ordered Ge0.375Si0.625 (space group Cmm2), neutral missing silicon atom (site 3 of 3), 32-atom cell, Ge-rich | optB86b-vdW (remark: doubtful: it includes the strain energy of another functional's geometry) | defect formation enthalpy ΔHf 2.70 eV
Li2TaNbO6 (space group R-3), (11-20)-oriented surface, 10.3 Å film | PBEsol | calculated band-gap energy 3.15 eV
LaYRu6B4 (space group P6/mmm) | r2SCAN | density of states within about 0.4 eV of the Fermi energy 0.669 states/eV per atom | mixing energy relative to LaRu3B2 and YRu3B2 in the P6/mmm structure 10.70 meV/atom
Co2NiSi6 (space group Immm), (100) surface, 7.6 Å film | r2SCAN | vacuum work function 5.10 eV
Zr2N2ClBr (space group R3m), atomically thin sheet, 1 layer | PBE+D3(BJ) (remark: doubtful) | ionization energy 6.61 eV
MgSnO3 (space group C2/m), (001) surface, 6.0 Å film | PBEsol | ionization energy 6.93 eV
Fe3NiAsP (space group Pmn21) | r2SCAN | magnetization M 0.77 μ_B/atom
Mo2AlC MAX phase (space group P63/mmc), neutral N interstitial, 32-atom cell, from the pure elements | MACE-MPA-0 (machine-learned potential) | defect formation enthalpy ΔHf -1.36 eV
RuCoPtNi (space group P4mm), (110) surface, 3.7 Å film | PBEsol | average distance from each atom to its closest neighbor 2.423 Å | film thickness t from the outermost nuclear positions 1.964 Å | shortest nearest-neighbor distance 2.400 Å
ordered Mg0.25Zn0.75O (space group Cmc2_1) | PBEsol | volume per atom 11.8 Å³/atom
PbCd2SeTe2 (space group Cm) | r2SCAN | volume per atom 33.5 Å³/atom
GeSi3C3Sn (space group Cm), phosphorus substituting for silicon (next to 2 C), 8.33% P | vdW-DF-C09 | density of states within about 0.4 eV of the Fermi energy 0.105 states/eV per atom